DFT results

crystal; space group; system; functional; CTE anisotropy Δα (max − min over a, b and c) between 300 K and 800 K, from MD using a universal MLIP [×10⁻⁶ K⁻¹]
Ga33 O47; Pm; temperature: 800; PET-MAD; 1.2
magnesium fluoride (MgF2); P2/m; temperature: 800; PET-MAD; 58.9